Calculated properties

the reactant complex of the gas-phase ligand exchange ReF6 + TiCl4 → ReClF5 + TiCl3F, doublet by ωB97X-D3(BJ) => Ti-F internuclear distance for the bond formed in going from reactants to products 3.28 Å, Mayer bond index of the Ti-F bond that the reaction creates 0.00
pre-reaction complex of the gas-phase protolysis TiF4 + CH3C(O)OH → Ti(CH3C(O)O)F3 + HF, S = 0 by ωB97X-D3(BJ) => r_Ti–F (bond cleaved in the reaction) 1.82 Å, Ti–F Mayer BO (bond cleaved in the reaction) 0.75, r_H–O (bond cleaved in the reaction) 0.99 Å, H–O Mayer BO (bond cleaved in the reaction) 0.90, Ti-O internuclear distance for the bond formed in going from reactants to products 2.20 Å, Mayer bond index of the Ti-O bond that the reaction creates 0.31